First-principles data

Formula & Symmetry & System & Functional & Remark & Highest optical phonon frequency at Γ [cm⁻¹] \\
\hline
AgIn2NiBiSb & C2 & at 4 GPa & MACE-MPA-0 (machine-learned potential) & without LO-TO splitting & 169 \\
orthorhombic Al2Ga2PSb3 & Pmm2 & - & DFT-PBEsol & without LO-TO splitting & 404 \\